| crystal | symmetry | case | functional | result | measured |
|---|---|---|---|---|---|
| W3MoS2Se6 | Pm | +3% uniaxial strain along [010] | PBE+D3(BJ) | unit cell dimension a 5.584 Å; cell parameter along the b axis 3.342 Å; lattice parameter c 12.57 Å; density 8.394 g cm⁻³; average nearest-neighbor distance 2.466 Å; shortest Mo nearest-neighbour distance 2.402 Å | - |
| InBi | P4/nmm | +1% biaxial strain in the (001) plane | PBE | unit cell dimension a 5.020 Å; lattice parameter c 4.947 Å; density 8.625 g cm⁻³; average nearest-neighbor distance 3.176 Å; shortest In nearest-neighbour distance 3.176 Å; d_max from In to its first coordination shell 3.913 Å | unstrained InBi (P4/nmm): a = 4.963, c = 4.846 Å (87 K) |
| Mg3CdHgSSe4 | Pm, no. 6 | +2.4% (001) biaxial strain | PBEsol | unit cell dimension a 7.466 Å; cell parameter along the b axis 4.328 Å; lattice parameter c 16.92 Å; density 4.504 g cm⁻³; average nearest-neighbor distance 2.566 Å; shortest Cd nearest-neighbour distance 2.608 Å | - |
| TlMnPO4 | P21/c, no. 14 | - | PBE+U | unit cell dimension a 9.700 Å; cell parameter along the b axis 5.842 Å; lattice parameter c 8.108 Å; interaxial angle β in the conventional cell 104.7 deg | - |